Computed values

We ran GGA-PBEsol on a (112̄0)-oriented surface of tin germanide SnGe₃ (R3̄, #148) (slab thickness = 15.5 Å) and found that its E_surf is 0.67 J/m2.
When intermetallic Fe₂Ir₃(101̄1) (R3̄m, #166) (slab thickness = 9.2 Å) is calculated with PET-OMat-S (machine-learned potential), the E_surf is 2.51 J/m2.
When intermetallic TaCo₄Al₅(1 1 0) (P4/mmm, #123) (slab thickness = 4.0 Å) is calculated with GGA-PBEsol, the E_surf is 2.40 J/m2.
When the (010) surface of Mg2Zn2S3Te (Cm) (4.0 Å film) is calculated with HSE, the E_surf is 0.30 J/m2.
When the (110) surface of Zr3TaSi2 (Fmm2) (11.3 Å film) is calculated with PET-MAD-S 1.6 (machine-learned potential), the E_surf is 2.25 J/m2.
When GeSiO₄(0 0 1) (P2₁/c, #14) (slab thickness = 7.0 Å) is calculated with AM05 (remark: doubtful: it includes the strain energy of another functional's geometry), the E_surf is 1.84 J/m2.
When a (0 1 0)-oriented surface of hafnium zirconium titanium nitride HfZr₂Ti₂N₅ (Immm, #71) (slab thickness = 8.9 Å) is calculated with SCAN+rVV10 (remark: doubtful: it includes the strain energy of another functional's geometry), the E_surf is 1.78 J/m2.
When intermetallic Pt₂Ni₈Ga(0 0 1) (C2/m, #12) (slab thickness = 10.9 Å) is calculated with GGA-PBEsol, the E_surf is 2.72 J/m2.